formula & symmetry & system & method & remark & ΔEf [eV] \\
\hline
K2ZrTaO6 & Fm-3m & neutral Zr interstitial, 40-atom cell, μi = μi(pure element) & GGA-PBEsol & - & -7.90 \\
Li2LaYTe4 & P2/m & neutral Y-on-Li antisite (site 1 of 2), 32-atom cell, from the pure elements & GGA-PBEsol & - & -0.71 \\
HfTa3Nb2N6 & P3m1 & neutral Hf-on-Ta antisite defect (site 3 of 3), 48-atom cell, μi = μi(pure element) & r2SCAN meta-GGA & doubtful & -1.03 \\
Sc3GaN4 & C2/m & neutral missing N atom (next to 1 Ga and 5 Sc), 32-atom cell, μi = μi(pure element) & DFT-LDA & doubtful: it includes the strain energy of another functional's geometry & 3.71 \\
Fr2KNiF6 & I4/mmm & neutral H interstitial, 30-atom cell, from the pure elements & HSE06 hybrid DFT & doubtful: it includes the strain energy of another functional's geometry & 2.19 \\
Ga7P2As4Sb & Cm & neutral Ga-on-As antisite (site 4 of 4), 42-atom cell, from the pure elements & HSE06 hybrid DFT & doubtful: it includes the strain energy of another functional's geometry & 2.57 \\
LaZnAl2Si & I4mm & neutral La-on-Al antisite defect, 25-atom cell, μi = μi(pure element) & BEEF-vdW & doubtful: it includes the strain energy of another functional's geometry & 1.89 \\
Hf3ZrRu4 & Pmmm & neutral Hf vacancy (site 1 of 2), 32-atom cell, from the pure elements & r²SCAN+D3(BJ) & - & 4.46 \\